DFT results

| crystal | space group | case | method | remark | result | lab value |
|---|---|---|---|---|---|---|
| orthorhombic WO3 | Pbcn | ε_biax = -3% in the (001) plane, all other strains zero | DFT-HSE06 | - | calculated smallest direct gap 3.064 eV; hole eff. mass (directional harmonic avg.) 1.676 mₑ | unstrained WO3 (P21/c): smallest direct gap 3.5 eV (direct optical gap, photoelectrochemical) |
| tetragonal Cd4MnS4Se | I-4 | ferromagnetic configuration | DFT-PBEsol | - | magnetic moment 0.50 Bohr magnetons per atom | - |
| triclinic C6H12As2O8 | P-1 | - | r2SCAN+D3(BJ) | - | cell volume per atom 10.9 A^3/atom | - |
| trigonal Tm2O2S | P-3m1 | - | DFT-PBEsol | - | magnetic moment 0.80 Bohr magnetons per atom | - |
| WCo3Si5 | I-4m2 | - | HISS+SOC | - | calculated electronic band gap 0.00 eV | - |
| orthorhombic InBr | Cmcm | -4.5% biaxial strain parallel to (010) | DFT (LDA) | - | minimum optical phonon frequency ω_min at the Γ point (imaginary modes negative) 28.83 1/cm | - |
| hexagonal MgAl2P2 | P63/mmc | lattice parameters set to MgIn2P2 values | PET-OMAD-S (machine-learned potential) | - | bulk modulus B0 38 GPa | - |
| monoclinic V2Au | C2/m | - | r2SCAN-L | - | electronic density of states near the Fermi level (within about 0.2 eV) 0.991 states/eV per atom | - |
| tetragonal Mn4CoIr3 | I4/mmm | - | MACE-MPA-0 (machine-learned potential) | - | modulus of rigidity (Hill average) 97.07 GPa; VRH-averaged elastic modulus E 254.4 GPa; second-order elastic constant C11 403.1 GPa; second-order elastic constant C12 72.56 GPa; second-order elastic constant C13 194.7 GPa; second-order elastic constant C33 279.9 GPa | - |
| AuSe2Br6 | P-1 | at 1 GPa | rev-vdW-DF2 | - | cell volume per atom 28.8 A^3/atom | - |
| monoclinic SrCaSb4O8 | Cm | - | DD-RSH-CAM | - | calculated electronic band gap 4.66 eV | - |
| monoclinic KInAs | C2/m | - | DFT-HSE06 | doubtful | average electron effective mass 0.19 mₑ | - |
| Pb3FeNb2O9 | P-3m1 | - | PBEsol+DMFT | - | largest long-lived d-shell local moment in the paramagnetic state 3.797 μ_B; largest instantaneous d-electron local moment 3.834 μ_B | - |
| monoclinic Zr5TeS3 | Cm | - | DFT-r2SCAN | - | cell volume per atom 21.6 A^3/atom | - |
| tetragonal TaCu | P4/mmm | - | DFT-r2SCAN | - | electronic density of states near the Fermi level (within about 0.2 eV) 0.825 states/eV per atom; average vF 4.982 10⁵ m/s | - |
| tetragonal Na2TlAsO4 | I-42m | - | DFT-HSE06 | - | calculated electronic band gap 4.46 eV | - |